Calculated properties

We ran optB88-vdW on a neutral Zn-on-Te antisite defect (site 1 of 2) in monoclinic Zn₇S₅Te₂ (space group Cm) (28-atom cell, from the pure elements) (remark: doubtful: it includes the strain energy of another functional's geometry) and found that its defect formation energy is 3.5 eV.

We ran HSE06 hybrid DFT on neutral O at an interstitial site in monoclinic Sc₄H₁₁F (space group Cm) (32-atom cell, from the pure elements) (remark: doubtful: it includes the strain energy of another functional's geometry) and found that its defect formation energy is -3.2 eV.